1. rhombohedral TiMoC (#160), Cr-on-Mo substitution (Cr_Mo) (site 2 of 2), 1 out of 8: DFT (LDA) density of states within about 0.4 eV of the Fermi energy 0.778 states/eV per atom
2. cubic Li3SrNb4O12 (#204): hybrid DFT (HSE06) density of states within about 0.4 eV of the Fermi energy 0.131 states/eV per atom
3. CaPtGe (P31m), Sn substituting for Ge, 1 in 9: DFT (r2SCAN) lattice parameter a 7.105 Å, c 4.070 Å, average distance from the dopant site to its 4 nearest neighbors 2.781 Å, volume change per atom 1.512 %
4. ZnTa2O6 (P42/mnm), Na substituting for Ta, 1 in 8: DFT (r2SCAN) lattice parameter a 4.757 Å, c 9.315 Å, average distance from the dopant site to its 6 nearest neighbors 2.296 Å, volume change per atom 2.095 %
5. orthorhombic BaSi (barium monosilicide) (#62), (010) surface plane, thickness t = 8.1 Å: MVS density of states within about 0.2 eV of the Fermi energy 1.029 states/eV per atom
6. rhombohedral CrZrCN (#160), (11-20) surface plane, thickness t = 7.9 Å: DFT (PBEsol) (remark: not the ground state; doubtful: the cells may be in different spin or electronic states, so their differences needn't come from the stated change) magnetic moment per atom 0.01 Bohr magnetons per atom
7. monoclinic Hf3Pd4Ge2Si2 (#12), neutral Si on the Pd site (Si_Pd), pure-element reservoirs, 33-atom supercell: OFR2 (remark: doubtful: it includes the strain energy of another functional's geometry) E_form 2.30 eV
8. In4GaP5 (I-4), neutral P-on-In antisite, 30-atom cell: DD-r2SCANH calculated maximum gap around the Fermi energy 0.966 eV, calculated energy separation between the highest filled and lowest empty states 0.966 eV; vs experiment: undoped Ga0.2In0.8P (alloy, F-43m): band gap = 1.54 eV (single crystal, 300 K, direct, absorption)
9. hexagonal titanium diboride, Sr-on-Ti substitution (Sr_Ti), 1 out of 8: hybrid DFT (HSE06) density of states within about 0.4 eV of the Fermi energy 0.145 states/eV per atom
10. AgBO2 (C2/c), (001) surface, 7.6 Å film: hybrid DFT (HSE06) avg. NN distance r_NN 1.578 Å, film thickness measured between the outermost atomic centers 6.882 Å, minimum nearest-neighbour distance 1.289 Å
11. tetragonal BaScP (#129), neutral vacancy on the Sc sublattice (V_Sc), 24-atom host supercell: DFT (PBEsol) density of states within about 0.4 eV of the Fermi energy 1.028 states/eV per atom
12. tetragonal Sc2AlN3 (#139): MS2 hole eff. mass (directional harmonic avg.) 0.356 m₀
13. 2H-silver, (10-11) surface plane, thickness t = 4.4 Å: BEEF-vdW (remark: doubtful: it includes the strain energy of another functional's geometry) surface energy σ 0.75 J/m^2; vs experiment: Ag (Fm-3m): mean surface energy = 1.13 J/m² (solid-vapor interface)
14. BaRh2GaAs (I4mm): SevenNet-0 (machine-learned potential) K_0 53 GPa
15. monoclinic ordered In0.75Ga0.25Se (#8), two-dimensional (2D) nanosheet, 1L nanosheet: rVV10 conduction-band effective mass 0.16 m₀
16. tetragonal BSi2P (#122), Ga-on-B substitution (Ga_B), 1 out of 10: r2SCAN+D3(BJ) substitution energy 1.37 eV